formula  case  theory  remark  result
CH3CHNHCH3 adsorbed on NiSi(111) exposing both Ni and Si atoms  -  rev-vdW-DF2  -  net Bader charge of the adsorbate -0.63 e; ΔΦ (after minus before adsorption) at one adsorbate per 1.16 nm² -1.02 eV; upper end of the adsorbate's harmonic vibrational spectrum 3228 cm-1
dicobalt hexacarbonyl tert-butylacetylene adsorbed on bare TiN(100)  intact molecule, surface coverage 0.56 nm^-2  r²SCAN+rVV10  partly dissociated, with a bond stretched by over 18%  net Bader charge of the adsorbate -1.67 e; Δφ upon adsorption 0.71 eV